DFT results

Task: estimate the PET-OMAD-S+D3(BJ) (machine-learned potential) result for As5P3 in P1 (P1 ordered phase, 58% dissimilar pairs).
Answer: total energy minus that of the P1 configuration in which 75% of pairs are unlike -9.297 meV/atom

Task: estimate the r2SCAN result for ordered Cs2SeTe0.5S1.5 in P1 (P1 ordered phase, 25% dissimilar pairs) (remark: doubtful: a label or description may not fit the structure that was computed).
Answer: total energy minus that of the P1 configuration in which 75% of pairs are unlike 0.004 meV/atom